Simulation summary

Compound	Symmetry	Case	Functional	Remark	Result
S-modified Mo(100) (7.6 S nm⁻² added to the bare surface)	-	recoil ejection of Mo from the surface, Mo kicked along the outward surface normal, bonded to the surface by 9 Mo-Mo and 4 Mo-S bonds, 1.25 Å beneath the topmost atom, 0.79 nm² supercell, T = 0 K	r²SCAN molecular dynamics	this method missed its lab check on differences between elements' cohesive energies; it probably has to squeeze past another atom; from the kinematics of one elastic head-on hit from behind, so not a sputtering threshold	E_min for He ions to deliver the threshold recoil 53.4 eV; E_min for Ne ions to deliver the threshold recoil 14.3 eV; E_min for Ar ions to deliver the threshold recoil 9.89 eV; E_min for Kr ions to deliver the threshold recoil 8.25 eV; E_min for Xe ions to deliver the threshold recoil 8.42 eV; electron beam energy at the knock-on threshold 282 keV
bare θ-TaN(0001), ending in Ta	-	surface Ta atom (bonded to 3 N, and to 2 O of the adsorbate; level with the adsorbate-free surface's top heavy atom) beside reacted hexafluoroacetylacetone (enol) (split into C5HF6O2 (on Ta) and H (on Ta)), coverage 1.12 per nm²	r²SCAN+rVV10	the surface is metastable, as it has a lower form; other products may be lower	shortest Ta–N bond length 2.21 Å; longest Ta-N bond distance 2.26 Å; shortest Ta–O_ads bond distance 2.11 Å; d_max(Ta–O) to the adsorbate 2.12 Å
pristine titanium (0001) substrate	-	C atom (in C2H5O; bonded to 2 H, O and C) of reacted EtOH (split into C2H5O (on Ti) and H (on Ti)), areal coverage of 0.84 per square nanometer	r²SCAN on r²SCAN+rVV10 geometries	other products may be lower	C Bader charge (ground state) 0.40 e; QTAIM charge of C in the presence of the core hole, including the hole's charge -0.65 e; adsorbate Bader electron gain in the core-hole state (overstates charge transfer) 0.44
reaction Zr(CH3O)(MeCp)2(CH3)* → Zr(CH3O)(MeCp)2(CH2)* + H* on Al-terminated D023-ZrAl3(110)	-	-	r²SCAN+rVV10//rev-vdW-DF2	this method puts whole depositions too far uphill	ΔE of reaction with adsorbates at infinite separation -0.76 eV
zinc-blende ZnSe	F-43m	vacancy of Zn, net spin 1 μB at charge -1 and 0 μB at charge -2	r2SCAN meta-GGA	this method missed its lab check	(−1/−2) defect level above the top of the valence band 0.46 eV; (−1/−2) defect level below the bottom of the conduction band 1.41 eV
the reaction Ru(CH2CHCH2)2(cod)* → Ru(CH2CHCH2)(cod)* + CH2CHCH2* on Ru(0001) precovered with 7.5 CO per nm²	-	1.59 nm² cell, cod: 1,5-cyclooctadiene	r²SCAN+rVV10//rev-vdW-DF2	the same calculation in rev-vdW-DF2 missed its lab check on clean surfaces' barriers; the barrier may be too high, as the path starts above the reactants' lowest state; the saddle has no imaginary mode on a rigid slab; a lower path may have been missed; any barrier to entering the layer is left out; the saddle is mainly another motion than the bond's breaking	transition-state energy referenced to the vapor-phase reactant -1.36 eV
wurtzite GaN	P63mc	Ca on Ga's site next to a vacancy of Ga, net spin 1 μB at charge +1 and 0 μB at charge 0	HISS	the same atoms are lower as another defect; such values missed their lab check	ΔE_rel at q = +1, initial geometry q = 0 0.75 eV; Huang–Rhys factor on the q = +1 potential energy surface, starting from the q = 0 structure 19; effective phonon energy ħΩ in charge state +1, along the +1/0 configuration coordinate 34 meV; ΔE_rel at q = 0, initial geometry q = +1 0.78 eV; Huang–Rhys factor on the q = 0 potential energy surface, starting from the q = +1 structure 20; effective phonon energy ħΩ in charge state 0, along the +1/0 configuration coordinate 35 meV
cubic ZnTe	-	oxygen interstitial migration, path: the lowest for long-range travel, charge 0	r2SCAN meta-GGA	not checked against measurements	migration barrier at a hydrostatic volumetric strain of -1.5% 0.861 eV; migration barrier at a hydrostatic volumetric strain of +1.5% 0.869 eV; minimum hopping barrier among orientations at ε_biaxial = -2% in the (001) plane 0.808 eV; lowest migration barrier over all orientations with uniaxial stress along [110] giving -1% strain 0.866 eV; lowest migration barrier over all orientations with uniaxial stress along [110] giving +1% strain 0.881 eV
antiferrodistortive SrTiO3	-	vanadium dopant on a titanium site, charge -1, spin 1, about C1 symmetry, nucleus: O with 1 Ti at 1.93 Å, 1 V at 1.96 Å and 4 Sr at 2.68 to 2.81 Å, 1.96 Å from the atom with the most spin	DD-PBE0 on HSE06 geometries	some of the distortion may be the host's own	isotropic ¹⁷O hyperfine constant A_iso 3.20 MHz; anisotropic ¹⁷O hyperfine coupling constant b (A∥ = a + 2b) -1.66 MHz; CQ(¹⁷O) -1.34 MHz; site spin magnetisation (Voronoi-cell integration) 0.011 electrons
isolated Fe adatom at the B-type step (triangular microfacet) on Ir(111)	-	-	transition-state theory on r²SCAN+rVV10	this method missed its lab check on barriers	hop frequency per pathway for crossing the descending step at 25 °C 3800 s⁻¹; hop frequency per pathway for crossing the descending step at 100 °C 230000 s⁻¹; hop frequency per pathway for crossing the descending step at 250 °C 2.4e+07 s⁻¹; hop frequency per pathway for crossing the descending step at 400 °C 3.2e+08 s⁻¹
gaseous BCl2(NEt2)	-	name: dichloro(diethylamino)borane	CCSD(T)//ωB97X-D3(BJ)	not checked against measurements; the ion is at best metastable; a dipole-bound anion wouldn't show in this basis	adiabatic electron affinity (EA_a) -0.69 eV
BaTiO3 perovskite (1 In replacing Ti, 1 H interstitial, 8-f.u. cell)	-	lowest-energy config. found, stress = 0, SG P1, pseudocubic a ≤ b ≤ c	PBEsol on r²SCAN+rVV10 geometries	not checked against measurements	a-axis Born effective charge averaged over the H atoms 0.34 e; average Z*bb(H) 0.87 e; average Born effective charge of H along the c axis 0.41 e